{"compound": "surface reaction CH3NC(CH3)NCH2* + O* ⟶ CH3NC(CH3)NCH* + OH* on the Ru(0001) slab", "method": "rev-vdW-DF2", "remark": "this method missed its lab check", "activation barrier from the separately adsorbed reactants [eV]": 1.53}
{"compound": "the reaction CH3C(C)CH2* + O* → CH3C(C)CH* + OH* on Mo(110)", "method": "rev-vdW-DF2", "remark": "this method missed its lab check", "activation barrier from the separately adsorbed reactants [eV]": 1.25}
{"compound": "reaction Rh(CH2CHCHCH2)(Cp)* + O* → Rh(cyclo[CCHCHCHCH])(CH2CHCHCH2)* + OH* on Rh(211)", "method": "optB88-vdW//rev-vdW-DF2", "remark": "the same calculation in rev-vdW-DF2 missed its lab check; DFT didn't follow the whole path", "activation barrier from the separately adsorbed reactants [eV]": 1.67}
{"compound": "AlI2* + CoCl2* -> AlClI2* + CoCl* on Al/Co-terminated CoAl (110)", "method": "rev-vdW-DF2", "remark": "this method missed its lab check; a bond is so stretched that an adsorbate may be little more than its pieces; close to its periodic image, so may depend on the cell's size; only an estimate, as no saddle converged; further bonds break past the saddle; the top lies below the separated reactants or products", "activation barrier from the separately adsorbed reactants [eV]": -0.10}
{"compound": "reaction Ir(acac)* + H* → Ir* + Hacac* on Ir(211)", "system": "Hacac: acetylacetone (enol), acac: acetylacetonate", "method": "optB88-vdW//rev-vdW-DF2", "remark": "the same calculation in rev-vdW-DF2 missed its lab check; a much lower path may exist; DFT didn't follow the whole path", "activation barrier from the separately adsorbed reactants [eV]": 1.14}
{"compound": "surface reaction AlH(CH3)2Cl(ads) + Ti(CH3)Cl2(ads) → Al(CH3)2Cl(ads) + TiH(CH3)Cl2(ads) on Al-terminated Al3Ti(110)", "method": "r²SCAN+rVV10//rev-vdW-DF2", "remark": "the same calculation in rev-vdW-DF2 missed its lab check; may include the slab's own magnetism; the program warned about an electronic state; only an estimate, as no saddle converged", "activation barrier from the separately adsorbed reactants [eV]": 0.97}
{"compound": "reaction Ir(acac)(CO)2* + H* → Ir(CO)2* + Hacac* on Si-terminated IrSi(011) (axes b < a < c)", "system": "Hacac: acetylacetone (enol), acac: acetylacetonate", "method": "RPBE//rev-vdW-DF2", "remark": "only an estimate, as no saddle converged", "activation barrier from the separately adsorbed reactants [eV]": 0.99}
{"compound": "the reaction Ta(N(CH3)2)2(NH)* + H* → Ta(N(CH3)2)(NH)* + HN(CH3)2* on N-terminated ε-TaN(10-11)", "method": "RPBE//rev-vdW-DF2", "remark": "the saddle is only one stage's, and another may be higher; DFT didn't follow the whole path", "activation barrier from the separately adsorbed reactants [eV]": 2.30}
{"compound": "surface reaction Al(C2H5)3Cl(ads) + RuCl3(ads) → Al(C2H5)2Cl(ads) + Ru(C2H5)Cl3(ads) on Al-terminated RuAl(100)", "method": "rev-vdW-DF2", "remark": "this method missed its lab check; a pose with a barely broken bond is lower; a bond is so stretched that an adsorbate may be little more than its pieces; close to its periodic image, so may depend on the cell's size; the barrier may be far too high, as the path may not begin at the reactant's lowest pose; only an estimate, as no saddle converged", "activation barrier from the separately adsorbed reactants [eV]": 0.90}
{"compound": "reaction Ti(N(CH3)2)2Cl2* + Si* → Ti(N(CH3)2)2Cl* + SiCl* on Si-terminated C54-TiSi2(111)", "method": "rev-vdW-DF2", "remark": "this method missed its lab check; the surface itself rearranges; the barrier may be too low, as DFT didn't follow the whole path", "activation barrier from the separately adsorbed reactants [eV]": 0.77}
{"compound": "the reaction SiCl* + H* → HCl* + Si* on Si-terminated NiSi2(111)", "method": "rev-vdW-DF2", "remark": "this method missed its lab check", "activation barrier from the separately adsorbed reactants [eV]": 1.22}
{"compound": "surface reaction CH3CC* + O* ⟶ CH2CC* + OH* on the Cu(111) slab", "method": "optB88-vdW//rev-vdW-DF2", "remark": "the same calculation in rev-vdW-DF2 missed its lab check", "activation barrier from the separately adsorbed reactants [eV]": 0.57}
{"compound": "the reaction CCHCHCHO* + O* → CCHCHCO* + OH* on W(110)", "method": "optB88-vdW//rev-vdW-DF2", "remark": "the same calculation in rev-vdW-DF2 missed its lab check", "activation barrier from the separately adsorbed reactants [eV]": 1.69}